Simulation summary

Calculations on Lu₂Fe₃Ga (space group P6₃/mmc) with r2SCAN meta-GGA yield a largest atom-resolved magnetic moment of 2.57 Bohr magnetons, a saturation magnetisation μ_0M_s of 0.00 T, an absolute spin polarisation at the Fermi level of 0.0 % and an energetic preference for ferromagnetism over the lowest-lying alternative ordering of -47 meV per magnetic atom.
Calculations on NiTc₂O₅ (space group Cc) with r2SCAN+U yield a net magnetic moment μ of 0.25 μ_B/atom.
Calculations on Ba₂(C₂O₄)F₂ (space group C2/m) with r2SCAN+rVV10 yield a volume per atom of 16.2 Å³/atom.
Calculations on Mg₂VO₃ (space group P-3m1) with r2SCAN meta-GGA yield a largest atom-resolved magnetic moment of 2.11 Bohr magnetons, a saturation magnetisation μ_0M_s of 0.00 T and an energetic preference for ferromagnetism over the lowest-lying alternative ordering of -364 meV per magnetic atom.
Calculations on LaPtAl (space group P-62m) with r2SCAN meta-GGA yield a theoretical density of 9.15 g/cm3, an energy relative to the most stable decomposition products of 13 meV per atom, a crystal binding energy relative to isolated atoms of 5.51 eV per atom and a total DOS at the Fermi energy of 0.65 per eV per atom.
With the RPA on formation and cohesion (on PBEsol's orbitals), we obtain for YCu₂As₂ (space group P-3m1) (remark: from grey As) a random-phase-approximation (RPA) formation energy of -0.68 eV per atom.
Calculations on FeCoBeSi (space group P4/nmm) with GGA-PBE yield a net magnetic moment μ of 0.07 μ_B/atom.
Calculations on CeAlSi (space group I41md) with GGA-PBE yield a theoretical density of 5.01 g/cm3, an energy relative to the most stable decomposition products of -28 meV per atom, a crystal binding energy relative to isolated atoms of 4.71 eV per atom and a total DOS at the Fermi energy of 2.13 per eV per atom.